Calculated properties

Q: What does r²SCAN+rVV10 give for an isolated sheet of SnGeBi<sub>4</sub>Te<sub>8</sub> (P2/m, #10) (2 layers)?
A: The mean distance to the nearest neighbour is 3.040 Å, the height between the outermost atoms is 25.18 Å and the mean spacing of the layers is 14.07 Å.

Task: estimate the optPBE-vdW result for a neutral vacancy on the I sublattice (V<sub>I</sub>) (next to 6 Cs) in Cs<sub>3</sub>MnI<sub>5</sub> (I4/mcm, #140) (36-atom cell, from the pure elements) (remark: doubtful: it includes the strain energy of another functional's geometry).
Answer: formation energy 2.98 eV

Task: estimate the r²SCAN result for MoW<sub>3</sub>Pt<sub>8</sub> (Immm, #71).
Answer: volume 15.4 Å³ per atom

Task: estimate the GGA-PBEsol result for As incorporated on the Te sublattice (As<sub>Te</sub>) (next to 4 Cd) in PbCd<sub>3</sub>Se<sub>2</sub>Te<sub>2</sub> (Cm, #8) (1 in 8) (remark: doubtful: this method may have relaxed the cell to another structure than the given one).
Answer: substitution energy 1.44 eV